Calculated properties

- amorphous Al2O3 with 7.2 OH per 100 Å² of surface, reaction Ru(dmbd)(CO)3 → Ru(dmbd)(CO)2* + CO (Ru(dmbd)(CO)3 = tricarbonyl(2,3-dimethylbutadiene)ruthenium), 1.11 nm² supercell, gas pressure 10 Pa: transition-state theory on rev-vdW-DF2//r²SCAN+rVV10 (remark: this method missed its lab check on sticking probabilities; one patch of a glass that a learned potential made; the slab has a lower form) E_a(from adsorbed state, 250 °C) in the Arrhenius rate law 1.61 eV, base-10 logarithm of the unimolecular rate constant from the adsorbed state in s⁻¹ at 250 °C -2.8, log10 of the reverse rate constant in s⁻¹ at 250 °C 7.6, decadic logarithm of the reaction probability per incident molecule at 250 °C -13.8
- gas-phase reaction TiCp(OMe)3 → TiCpH(OMe)2 + HCHO: transition-state theory on ωB97M(2)//PBE0-D3(BJ) (remark: not checked against measurements) common logarithm of the unimolecular rate coefficient in the high-pressure limit (s⁻¹), 200 °C -12.7, common logarithm of the unimolecular rate coefficient in the high-pressure limit (s⁻¹), 300 °C -8.2, common logarithm of the unimolecular rate coefficient in the high-pressure limit (s⁻¹), 400 °C -5.1
- α-quartz SiO2, Si monovacancy, charge -1, spin 1/2, about C1 symmetry, nucleus: O with 1 O at 1.44 Å and 1 Si at 1.74 Å, part of the defect, 2.92 Å from the atom with the most spin: DFT-HSE06 (remark: this charge is never the stable one) ¹⁷O A_iso -1.20 MHz, anisotropic part b of the ¹⁷O hyperfine interaction (A∥ = a_iso + 2b) -2.05 MHz, quadrupolar coupling constant χ of oxygen-17 -20.4 MHz, asymmetry of the EFG tensor 0.33, Voronoi spin population of the atom 0.007 electrons, atomic p spin population ρ_p (PAW sphere) 0.005 electrons
- gaseous ZnS⁻, doublet, anion of: zinc monosulfide: ωB97X-D3(BJ) ZPE 0.025 eV, harmonic frequency ω_e 409 cm^-1